First-principles data

americium(III) oxybromide, Y(Am) center in a sheet, 12.5% Y doping / r2SCAN / cell spin magnetic moment: 42 Bohr magnetons / maximum atom-resolved spin moment: 6.023 Bohr magnetons
cubic cadmium(II) selenide (space group F-43m, no. 216), Sn(Se) center, on 1 of 16 sublattice sites / PBEsol / cell spin magnetic moment: 2.074 Bohr magnetons / maximum atom-resolved spin moment: 0.452 Bohr magnetons
zinc aluminate spinel, Ti(Zn) center, on 1 of 8 sublattice sites / PBEsol (remark: doubtful: the moment doesn't fit the electron count, so bands are partly filled on this k-mesh) / cell spin magnetic moment: 1.894 Bohr magnetons / maximum atom-resolved spin moment: 1.220 Bohr magnetons
Zn2CrAl3O8 (space group R-3m, no. 166), Zn(Al)× center, 28-atom simulation cell / LDA / cell spin magnetic moment: 5 Bohr magnetons / maximum atom-resolved spin moment: 2.603 Bohr magnetons
YOCl (space group R-3m), F substituting for O, 1 in 8 / r²SCAN+D3(BJ) / cell spin magnetic moment: 1 Bohr magnetons / maximum atom-resolved spin moment: 0.050 Bohr magnetons
Mn2NiO8, Fe(Mn) center in a sheet, on 1 of 6 sublattice sites / r2SCAN / cell spin magnetic moment: 7 Bohr magnetons / maximum atom-resolved spin moment: 1.441 Bohr magnetons
wolframite-type ScTaO4 (space group P2/c), Ru substituting for Sc, 1 in 4 / r2SCAN / cell spin magnetic moment: 1 Bohr magnetons / maximum atom-resolved spin moment: 0.708 Bohr magnetons
scandium orthoaluminate perovskite, As(O) center (site 1 of 2), on 1 of 24 sublattice sites / r²SCAN+D3(BJ)-ATM / cell spin magnetic moment: 1 Bohr magnetons / maximum atom-resolved spin moment: 0.361 Bohr magnetons
stannite Cu2ZnSiTe4 (space group I-42m, no. 121), Mo(Si) center, on 1 of 5 sublattice sites / r2SCAN / cell spin magnetic moment: 2 Bohr magnetons / maximum atom-resolved spin moment: 1.631 Bohr magnetons
Ru3Co6Cu5 (space group P3m1, no. 156), Rh(Co) center (site 5 of 6), 16.7% Rh doping / r2SCAN (remark: doubtful) / cell spin magnetic moment: 10.26 Bohr magnetons
CaLaAuSn (space group F-43m, no. 216), Sb(Sn) center, on 1 of 8 sublattice sites / SCAN+rVV10 (remark: doubtful) / cell spin magnetic moment: 0.013 Bohr magnetons / maximum atom-resolved spin moment: 0.001 Bohr magnetons
Ca6S5 (space group C2/m), Sb substituting for S (site 3 of 3), 1 in 15 / PBEsol / cell spin magnetic moment: 1 Bohr magnetons / maximum atom-resolved spin moment: 0.020 Bohr magnetons
ordered Mg0.125Cd0.875O (space group P3m1, no. 156), Cu(Cd) center (site 1 of 3), 14.3% Cu doping / PBEsol / cell spin magnetic moment: 1.025 Bohr magnetons / maximum atom-resolved spin moment: 0.579 Bohr magnetons
Mg2AgO6I (space group R3, no. 146), I(Mg)× center (site 1 of 2), 40-atom simulation cell / PBEsol / cell spin magnetic moment: 1 Bohr magnetons / maximum atom-resolved spin moment: 0.190 Bohr magnetons
ordered LiCl0.5Br0.5 (space group P-4m2, no. 115), S(Br) center, on 1 of 8 sublattice sites / PBEsol / cell spin magnetic moment: 1 Bohr magnetons / maximum atom-resolved spin moment: 0.399 Bohr magnetons
Ga3Al2B3P8 (space group P222, no. 16), Ge(Ga) center (site 2 of 2), on 1 of 6 sublattice sites / r2SCAN (remark: doubtful) / cell spin magnetic moment: 0.184 Bohr magnetons / maximum atom-resolved spin moment: 0.022 Bohr magnetons